Within r2SCAN, ordered Sn0.25Ge0.25Si0.5O2 (space group P3, No. 143) (remark: doubtful) is found to have a hole mass (harmonic mean over directions) of 2.678 m_e.